Within r2SCAN+SOC, a Cl substitutional on C (ClC) in hexagonal Hf4GaGeC2 [P-6m2] (sublattice concentration 1/8) is found to have an average DOS within approximately ±0.4 eV of the Fermi level of 0.340 states/eV per atom.
monoclinic FeNb2Te3S3 [Cm] was studied in rVV10, where its theoretical density equals 5.651 g/cm3, its mean distance to the closest neighbouring atom equals 2.496 Å, its lattice parameter a equals 13.27 Å, its lattice parameter b equals 3.420 Å, its c lattice constant equals 10.97 Å and its cell angle beta (conventional cell) equals 121.8 °.
A (100) surface slab of BaPt4Si4 (barium platinum silicide) (ca. 13 Å thick, in the ordered crystal's own setting) was studied in HSE06 hybrid DFT, where its average DOS within approximately ±0.2 eV of the Fermi level equals 0.251 states/eV per atom.
Within DFT (PBEsol), tetragonal Y2Ge2O7 is found to have an elastic stiffness constant C44 of 40.39 GPa, a VRH Poisson's ratio of 0.323, a longitudinal sound speed in the polycrystalline material of 6.607 km/s, a polycrystalline shear wave velocity of 3.377 km/s and a Debye characteristic temperature from elastic data of 479.0 K.
The (010) surface of Ag2Te3S [Cc] (6.0 Å film) was studied in WC, where its vacuum work function equals 4.56 eV.
Within SOGGA, the (100) surface plane of orthorhombic YCuS2 (yttrium copper sulfide) [Pnma] (slab thickness = 19.9 Å) is found to have an EA of 3.71 eV.
Within r2SCAN+D3(BJ)-ATM, AgCuS [Pnma] is found to have a ΔH_f of -0.20 eV atom⁻¹.
Within r2SCAN+D3(BJ)-ATM, a neutral Y vacancy (site 2 of 3) in Mg4Y5Ag [P4/mmm] (40-atom cell) is found to have an average DOS within approximately ±0.4 eV of the Fermi level of 0.939 states/eV per atom.
Within r2SCAN meta-GGA, trigonal FrAgSnCl6 (francium silver tin chloride) [P312] is found to have a bulk modulus B of 14 GPa.
Within DFT (PBEsol), a Cu substitutional on Ni (CuNi) (site 2 of 3) in rhombohedral Co-Pt-Ni compound Co2Pt2Ni3 [R3m] (dopant: Cu, 16.7%) (remark: doubtful: differences from other cells or methods may come from unequal k-meshes, smearings or other settings) is found to have a net spin magnetic moment per cell of 11.47 μ_B.
monoclinic Ba-Pt compound Ba2Pt3 [C2/c] was studied in HISS, where its average DOS within approximately ±0.4 eV of the Fermi level equals 0.243 states/eV per atom.
Within r2SCAN meta-GGA, Au substituting for Zn (site 3 of 3) in Ca2PdZn4Si3 [P-4m2] (1 in 12) is found to have an average DOS within approximately ±0.4 eV of the Fermi level of 0.297 states/eV per atom.
Within PET-OMat-S (machine-learned potential), a Ge substitutional on Ir (GeIr) in B2 IrAl [Pm-3m] (sublattice concentration 1/16) is found to have a substitutional energy of 3.36 eV.
Within HSE06 hybrid DFT, the (110) surface of TaW2Mo4 [I4mm] (6.7 Å film) is found to have an average DOS within approximately ±0.2 eV of the Fermi level of 0.772 states/eV per atom.
A N substitutional on O (N_{O}) (site 1 of 2) in orthorhombic Ca2VO3 (calcium vanadium oxide) [Immm] (sublattice concentration 1/24) was studied in AM05 (remark: doubtful: it includes the strain energy of another functional's geometry), where its substitutional energy equals 2.91 eV.
Within r2SCAN meta-GGA, a Pt substitutional on Cu (PtCu) in chalcopyrite CuGaTe2 (sublattice concentration 1/8) is found to have a lattice parameter a of 6.023 Å, a c lattice constant of 12.10 Å, a mean dopant-site bond length (CN = 4) of 2.600 Å and a change in average atomic volume of 0.361 %.
Within PBEsol+DMFT, the (0001) surface plane of hexagonal Rh-Co compound RhCo3 [P63/mmc] (slab thickness = 6.1 Å) is found to have a largest long-lived d-shell local moment in the paramagnetic state of 1.141 μ_B, a maximum instantaneous local moment of a d shell of 1.754 μ_B and a quasiparticle mass enhancement of 2.627.
Within r2SCAN+rVV10, the (001) surface plane of orthorhombic Ba-Ni-Ga compound BaNiGa2 [Cmcm] (slab thickness = 7.1 Å) (remark: doubtful: it includes the strain energy of another functional's geometry) is found to have a specific surface energy of 1.03 J m-2.
Within r2SCAN meta-GGA, monoclinic InBr3 (indium bromide) [C2/m] is found to have a calculated band gap E_g of 3.18 eV.
orthorhombic GaB4As5 [Imm2] was studied in PBEsol+D3(BJ) (remark: doubtful), where its effective mass of electrons equals 0.29 m_0.
Within HSEsol, triclinic Ba7SrGe4As8 [P1] is found to have a median optical excitation energy of 3.633 eV.
Within r2SCAN+rVV10, the (11-20) surface plane of trigonal TlNiGaF6 (thallium nickel gallium fluoride) [P312] (slab thickness = 10.4 Å) is found to have a VBM depth below vacuum of 6.90 eV.
The (110) surface of PdAu2Sn4 [C2/m] (7.8 Å film) was studied in r2SCAN meta-GGA, where its average DOS within approximately ±0.2 eV of the Fermi level equals 0.440 states/eV per atom.
A Rh substitutional on Sn (RhSn) in rhombohedral Au-Sn compound Au5Sn [R32] (sublattice concentration 1/4) was studied in DFT (PBEsol) (remark: doubtful), where its substitutional energy equals 1.03 eV.
An Au substitutional on Cr (AuCr) in A15 Cr3Ge (sublattice concentration 1/24) was studied in PET-OMat-S (machine-learned potential), where its substitutional energy equals 2.48 eV.
Within HISS, the (010) surface plane of orthorhombic Ca-Pt-Ag compound Ca6Pt5Ag [Cmmm] (slab thickness = 22.0 Å) is found to have an average DOS within approximately ±0.2 eV of the Fermi level of 0.164 states/eV per atom.
The neutral H interstitial (H_{i}) in rhombohedral Pb8SSe3Te4 [R-3m] (relative to the pure elements, supercell of 32 atoms) was studied in DFT (PBEsol), where its energy of formation equals 1.00 eV.
Pd2AuZn [P4/mmm] was studied in DFT (PBEsol), where its average DOS within approximately ±0.4 eV of the Fermi level equals 0.285 states/eV per atom.
Within vdW-DF-C09, trigonal Nb2Si3C5 [P3m1] is found to have an average DOS within approximately ±0.4 eV of the Fermi level of 0.348 states/eV per atom.
The (100) surface plane of tetragonal UCoAs2 (uranium cobalt arsenide) [P4/nmm] (slab thickness = 5.9 Å) was studied in DFT (PBEsol), where its average DOS within approximately ±0.2 eV of the Fermi level equals 1.806 states/eV per atom, its near-E_F spin polarization equals 59.09 % and its largest atomic spin magnetic moment equals 1.685 μ_B.
Within r2SCAN+D3(BJ), monoclinic InS2 (indium sulfide) [C2/m] is found to have an isotropic shear modulus μ (Hill approximation) of 15.74 GPa, an aggregate Young's modulus Y (VRH) of 41.31 GPa and a VRH Poisson's ratio of 0.312.
A neutral Bi antisite on the Ti site (BiTi) (site 2 of 2) in hexagonal Ti4InBiN2 (titanium indium bismuth nitride) [P-6m2] (32-atom simulation cell) was studied in mBEEF, where its average DOS within approximately ±0.4 eV of the Fermi level equals 0.600 states/eV per atom.